## AlSnMn [P42/mmc]
DFT-PBEsol results
formation enthalpy: -0.04 eV atom⁻¹

## InNaLi2Cl6 [R3]
DFT-r2SCAN results
calculated density: 2.743 g/cm3
average nearest-neighbour interatomic distance: 2.524 Å
lattice constant a: 6.514 Å
cell parameter along the c axis: 18.01 Å
mean bond length between the Na site and its 6 nearest neighbours: 2.773 Å

## GaIn5P6 [P31m]
r²SCANh results
calculated lowest direct bandgap: 1.637 eV

## ordered Ba0.5Sr0.25Ca0.25S [P2/m]
LDA (VWN) results
hole effective mass (harmonic mean over directions): 0.555 m_e